DFT results

r2SCAN run on Mg2NiRh5B2 (P4/mbm, #127) finished: maximum local magnetic moment = 1.01 μ_B, magnetisation μ0M = 0.14 T, Fermi-level spin polarization magnitude = 9 %, energetic preference for ferromagnetism over the lowest-lying alternative ordering = 14 meV per magnetic atom
r2SCAN+rVV10 run on Gd2SnO4 (P21/c) finished: formation energy per atom = -3.02 eV/atom